{"compound": "15R-zinc sulfide", "system": "-4.5% [1-100] uniaxial strain, lateral dimensions fixed", "method": "HSE06 hybrid DFT", "computed band gap [eV]": 3.46, "experiment": "unstrained ZnS (sphalerite, F-43m): band gap 3.6 eV (at Γ)"}
{"compound": "BaPdAs", "space_group": "P-6m2", "method": "DFT (PBEsol)", "conduction-electron mean free path at 300 K [nm]": 4.897}
{"compound": "tetragonal Rh₃P₂", "space_group": "P-4m2, tetragonal", "method": "PET-MAD-S 1.6 (machine-learned potential)", "cell volume per atom [Å^3/atom]": 13.9}
{"compound": "TiNbSiC", "space_group": "P-6m2", "method": "HSE06 hybrid DFT", "average DOS within approximately ±0.2 eV of the Fermi level [states/eV per atom]": 0.441}
{"compound": "tetragonal VTaTi₂Ge₂", "space_group": "P-4m2, tetragonal", "system": "constrained to the Ti₂ZrVGe₂ lattice", "method": "DFT (PBEsol)", "remark": "without LO-TO splitting", "highest Γ-point phonon frequency [cm^-1]": 300}
{"compound": "MgCdSSe", "space_group": "P3m1", "system": "at 1.5 GPa", "method": "DFT (PBEsol)", "unit cell dimension a [Å]": 4.137, "c lattice constant [Å]": 6.678, "calculated density [g cm⁻³]": 4.156, "nearest-neighbor distance averaged over all atoms [Å]": 2.475, "shortest bond length from S to its first coordination sphere [Å]": 2.425, "distance from S to its farthest first-shell neighbor [Å]": 2.520}
{"compound": "BaCaSn2O6", "space_group": "Imm2", "method": "r2SCAN+D3(BJ)", "lowest zone-centre optic mode frequency (negative when imaginary) [cm^-1]": -84.87, "relative permittivity εr (electronic contribution, averaged over directions)": 4.141, "mean long-wavelength refractive index": 2.035}
{"compound": "orthorhombic Hg₃Zn₃SeTe₅", "space_group": "Pmm2, orthorhombic", "method": "r2SCAN meta-GGA", "remark": "without LO-TO splitting", "highest Γ-point phonon frequency [cm^-1]": 188}